- Eu3AsBr3 (space group Pm-3m, cubic): r2SCAN+rVV10 density 5.70 g/cm³, energy above competing phases 4 meV/atom, cohesive energy 4.14 eV/atom, states at Fermi level 0.09 per eV per atom